First-principles data

compound; symmetry; method; remark; LiSr4B3N6–LiBa4B3N6 mixing energy (Im-3m endmembers as reference) [meV/atom]
LiBa2Sr2B3N6; Fmmm; DFT-LDA; doubtful: it includes the strain energy of another functional's geometry; -3.364
LiBa3SrB3N6; R-3m; HSE12s; doubtful: it includes the strain energy of another functional's geometry; 0.762
LiBaSr3B3N6; R-3m; PET-OMAD-S (machine-learned potential); doubtful: the cell and its end members may not have kept one structure; -2.550